Calculated properties

| Compound | Case | Theory | QTAIM (Bader) charge of the reacting Bi atom at the transition state [e] | QTAIM (Bader) charge of the reacting Cl atom at the transition state [e] | QTAIM (Bader) charge of the reacting Sb atom at the transition state [e] | QTAIM (Bader) charge of the reacting Si atom at the transition state [e] |
|---|---|---|---|---|---|---|
| α-cristobalite SiO2(101) with 4.9 single silanols per nm² | reaction O-BiCl2* + Sb(SiMe3)3 → O-BiCl(Sb(SiMe3)2)* + SiMe3Cl (ligand swap with a co-reactant; following O-H* + BiCl3 → O-BiCl2* + HCl; the grafted Bi is bonded to one O of the surface), 1.63 nm² cell | r2SCAN+rVV10 | 1.42 | -0.72 | -0.45 | 2.66 |